Task: estimate the HSE06 trap levels in multiphonon rate equations with Poisson's equation result for N (CN = 3) next to Nb in HfO2 (t = 2 nm) on a SiO2 IL (tIL = 1.17 nm, dipole = +0.2 V).
Answer: threshold drift as log₁₀(ΔVTH/1 mV) -0.888